{"compound": "TiNbCo4Al2", "space_group": "P4/mmm", "method": "AM05", "volume per atom [Å³ per atom]": 12.3}
{"compound": "CoNi2Pd", "space_group": "P3m1", "method": "MACE-MPA-0 (machine-learned potential)", "G_VRH [GPa]": 81.26, "VRH Young's modulus [GPa]": 213.9, "elastic tensor component C11 [GPa]": 325.4, "elastic tensor component C12 [GPa]": 162.8, "elastic tensor component C13 [GPa]": 112.3, "elastic tensor component C33 [GPa]": 324.9}